Mg3CdO4 in Pmm2; MACE-MPA-0 (machine-learned potential); ΔE<sub>f</sub> -2.31 eV per atom